Calculated properties

crystal  space group  case  experiment  functional  theoretical E_g [eV]
trigonal AlBP2  P3m1, no. 156  -  -  mBJ  1.23
trigonal AlAsIn2P2  P3m1, no. 156  (0001) biaxial strain, ε = -4.5%  -  PBEsol  0.86
hexagonal OSeTi2  P-62m, no. 189  -  -  PBEsol  0.00
cubic CuRhScZr  F-43m, no. 216  -  -  HISS  0.00
orthorhombic K2O2Zn  Ibam, no. 72  -  -  HSE06  3.71
Pb2Ti3O8  C2/m  +0.5% biaxial strain in the (010) plane  -  r2SCAN  2.03
rhombohedral InPd3Sr2  R-3m, no. 166  -  -  r2SCAN  0.00
trigonal ordered In0.25Al0.75N  P3m1, no. 156  under 8 GPa  -  QSGW  3.56
cubic RhW3  Pm-3m, no. 221  -  -  HSE06  0.00
orthorhombic AlCaInS4  Cmcm, no. 63  -  -  PBEsol  1.39
LaIrSi3  I4mm  -  band gap = 0 eV (a metal, no gap)  HSE06  0.00
cubic spinel cadmium indate  -  biaxially strained by +2.4% in the (111) plane, cell otherwise fixed  -  DD-RSH-CAM  3.33
Rh7Ga  Fm-3m  -  -  PBEsol+DMFT  0.00
tetragonal NbPtTa2  P4/mmm, no. 123  -  -  HSE06  0.00
tetragonal FeIr3  P4/mmm, no. 123  -  -  PBEsol+SOC  0.00
tetragonal Pd7Zn  I4/mmm, no. 139  -  -  HSE06  0.00
tetragonal AgCuSb  P4/nmm, no. 129  -  -  HSE06  0.00
MnWB4  Immm  -  -  HISS  0.00
monoclinic Ba3N2S2Sr2  Cm, no. 8  -  -  HSE06  1.45
trigonal In4N2PSb  P3m1, no. 156  constrained to the In4N2PAs lattice  -  PBEsol  0.00
rhombohedral Sb2Se2Te  R-3m, no. 166  -  -  HSE03  0.62
hexagonal ClHSSr  P6_3mc, no. 186  -  -  r2SCAN+rVV10  4.41
Ba3As2P  P-62m  -  -  B1WC  1.10
trigonal AlAs3Ga2  P3m1, no. 156  under 1 GPa  -  HSE12s  1.89